Computed values

[PBEsol] intermetallic Sc2PdCu (#123): ρ0λ within the basal plane = 7.737 10⁻¹⁶ Ω m², c-axis resistivity–mean free path product = 9.681 10⁻¹⁶ Ω m²
[r2SCAN] strontium yttrium phosphide SrY2P (#166): ρ0λ within the basal plane = 18.08 10⁻¹⁶ Ω m², c-axis resistivity–mean free path product = 61.20 10⁻¹⁶ Ω m²
[r2SCAN] LaLu2Zn (P4mm): ρ0λ within the basal plane = 17.07 10⁻¹⁶ Ω m², c-axis resistivity–mean free path product = 31.07 10⁻¹⁶ Ω m²
[r2SCAN+D3(BJ)-ATM] Cu, uniaxial strain ε = -1% along [001]: ρ0λ within the basal plane = 6.493 10⁻¹⁶ Ω m², c-axis resistivity–mean free path product = 6.521 10⁻¹⁶ Ω m², E_strain = 0.154 meV/atom, applied uniaxial stress (σ > 0 for tension) = -0.526 GPa